Simulation summary

vdW-DF2 gives MgHf5N6 (space group C2/m) an average DOS within approximately ±0.4 eV of the Fermi level of 0.233 states/eV per atom.
PBEsol gives the point defect Sn(Ta) in trirutile nickel tantalate (1/8 substitution) a ΔE_sub of 5.3 eV.
HSE06 gives the (110) facet of SnTe2 (tin ditelluride) (space group Pa-3) (film 7.9 angstroms in thickness) (remark: doubtful: the cells may differ in a second way, such as a distortion that only some of them made, so their differences needn't come from the stated change) a calculated minimum direct band gap of 0.604 eV.
r2SCAN gives Sc2Hf5ZrN8 (space group I4/mmm) a formation energy of -2.1 eV atom⁻¹.
HISS predicts that the neutral point defect O(i) in In5AlPSb5 (space group P1) (36 atoms per supercell) has a calculated max. energy gap near E_F of 0.904 eV and a calculated highest occupied to lowest unoccupied eigenvalue gap of 0.904 eV.
r2SCAN predicts that SrCa5Ir2O12 (space group P1) (remark: doubtful) has a hole effective mass (harmonic mean over directions) of 3.406 m₀.
HSE06 gives the (001) surface of ZnTa2O6 (space group P42/mnm) (13.7 Å film) a VBM depth below vacuum of 8.3 eV.
BEEF-vdW gives the (001) facet of CsTiTe2 (space group C2/c) (film 11.8 angstroms in thickness) (remark: doubtful: it includes the strain energy of another functional's geometry) a surface energy of 0.5 J/m2.
M06-2X predicts that ordered inverse spinel dimagnesium titanate has a calculated max. energy gap near E_F of 8.618 eV and a calculated highest occupied to lowest unoccupied eigenvalue gap of 8.618 eV.
EAM (force field) predicts that AgAl5 (space group P-3m1) has an elastic constant C44 of 25.51 GPa, a Poisson's ratio ν_H in the Hill approximation of 0.357, a polycrystalline longitudinal elastic wave velocity v_l of 5.542 km/s, a polycrystalline transverse sound velocity of 2.616 km/s and a θ_D from elastic constants of 343.4 K.
r2SCAN predicts that the point defect Pt(Pd) (next to 4 Au, 4 In and 3 Pd) in Pd3Au2In2Sn (space group R3m) (16.7% Pt-doped) has an average DOS within approximately ±0.4 eV of the Fermi level of 0.345 states/eV per atom.
PBEsol gives Cd9SnSe8 (space group R3m) (distant dopant pair) (remark: doubtful: the moment doesn't fit the electron count, so bands are partly filled on this k-mesh) a total spin moment m_s of the cell of 0.987 Bohr magnetons and a largest atomic spin magnetic moment of 0.115 Bohr magnetons.
HSE06 predicts that Mo4MgAl19 (space group C2) (distant dopant pair) has an average DOS within approximately ±0.4 eV of the Fermi level of 0.145 states/eV per atom.
PET-OMat-S+D3(BJ) (machine-learned potential) gives Cs4Na2Li2TeSe3 (space group Fmm2) an incompressibility of 20 GPa.
PBEsol predicts that the (100) surface of BaUTe4 (space group C2/m) (6.1 Å film) has an average DOS within approximately ±0.2 eV of the Fermi level of 1.217 states/eV per atom, a spin polarization around the Fermi energy of 90.59 % and a largest atomic spin magnetic moment of 2.170 Bohr magnetons.
r2SCAN predicts that the neutral point defect V(Si) (site 1 of 3) in TiSi3O8 (space group Pmmm) (36 atoms per supercell) has a total spin moment m_s of the cell of 3.959 Bohr magnetons and a largest atomic spin magnetic moment of 0.476 Bohr magnetons.
LDA gives the (10-10) surface of MgZr6Bi2 (space group P-62m) (13.5 Å film) (remark: doubtful: it includes the strain energy of another functional's geometry) a surface energy of 1.6 J/m2.
rev-vdW-DF2 predicts that a 2D form of Sn3PtS8 (space group R-3m) (layer count 1) has a VBM depth below vacuum of 6.6 eV.
PBEsol gives Fe3PtNi4 (space group P-1) a length of lattice vector a of 3.550 angstrom, a unit-cell edge length b of 4.386 angstrom, a c lattice constant of 6.697 angstrom, a volumetric mass density of 10.88 g cm⁻³, an average nearest-neighbour interatomic distance of 2.470 angstrom and an avg. distance from Fe to its 12 NNs of 2.516 angstrom.
SevenNet-l3i5 (machine-learned potential) gives the neutral point defect V(Ga) (site 2 of 3) in Sr4Ga3Ge (space group Pmm2) (pure-element reservoirs, 32-atom supercell) a ΔE_f of 0.9 eV.
r2SCAN+D3(BJ) gives a neutral N vacancy in AgNO3 (space group R-3c) (30-atom cell) a total spin moment m_s of the cell of 1 Bohr magnetons and a largest atomic spin magnetic moment of 0.304 Bohr magnetons.
PET-OMAD-S+D3(BJ) (machine-learned potential) predicts that a neutral Cu interstitial in InGa6Sb7 (space group R3m) (42-atom cell, from the pure elements) has a ΔE_f of 1.0 eV.
r2SCAN+rVV10 predicts that Se substituting for S (site 4 of 8) in Ta2NbWS8 (space group P3m1) (1 in 32) has a ΔE_sub of 0.5 eV.
HSE06 predicts that Sc substituting for Ca in CaZnHf2N4 (space group Cmcm) (1 in 4) has a calculated max. energy gap near E_F of 1.151 eV and a calculated highest occupied to lowest unoccupied eigenvalue gap of 0.000 eV.
vdW-DF2 predicts that the (100) surface of AuCu2NiSn2 (space group C2/m) (19.5 Å film) (remark: doubtful: it includes the strain energy of another functional's geometry) has a surface energy of 0.3 J/m2.
LAK gives InAl4PAs4 (space group Cm) (remark: doubtful) an electron effective mass of 0.36 m₀.
MN15-L predicts that Ti3TaC2 (space group R-3m) has an average DOS within approximately ±0.4 eV of the Fermi level of 0.617 states/eV per atom.
HSE06 gives Mo3C2Si (space group P63/mmc) an average DOS within approximately ±0.4 eV of the Fermi level of 0.522 states/eV per atom.
HSE06 gives the neutral point defect V(Sb) in Hf3Pd4Bi2Sb2 (space group Fmm2) (pure-element reservoirs, 33-atom supercell) (remark: doubtful: it includes the strain energy of another functional's geometry) a ΔE_f of 4.5 eV.
mBEEF gives a (11-20) film of MgCu2Se2 (about 8 Å thick (on the ordered crystal's own axes), with S for the outermost Se) a VBM depth below vacuum of 5.1 eV.
r2SCAN+D3(BJ) gives the neutral point defect V(O) in CaLa2InO (space group P4/mmm) (30 atoms per supercell) an average DOS within approximately ±0.4 eV of the Fermi level of 0.575 states/eV per atom.
BEEF-vdW predicts that the point defect Mg(V) in V2GaC MAX phase (1/16 substitution) has an average DOS within approximately ±0.4 eV of the Fermi level of 0.569 states/eV per atom.